| compound | space group | case | method | remark | defect formation energy [eV] |
|---|---|---|---|---|---|
| Al₆CuNiPt₂ | No. 156 | neutral Pt self-interstitial, 30-atom cell, from the pure elements | r2SCAN | - | -1.75 |
| Ga₄Ba₃Si₂ | No. 12 | neutral Si self-interstitial, 27-atom cell, from the pure elements | r²SCAN+SOC | doubtful: it includes the strain energy of another functional's geometry | 1.38 |
| Al₇GaSb₈ | No. 8 | neutral Ga on the Sb site (site 3 of 8), 32-atom cell, from the pure elements | LDA | doubtful: it includes the strain energy of another functional's geometry | 1.90 |
| cubic Laves phase Pt₂Yb | - | neutral Yb vacancy, 24-atom cell, Yb-rich | revTPSS | doubtful: it includes the strain energy of another functional's geometry | 3.69 |